Calculated properties

compound, case, functional, remark, lattice constant c [Å]
O1-nickel dioxide, +1.6% uniaxial deformation along [1-100], HSE06+D3, doubtful: two programs disagree under rVV10, 4.563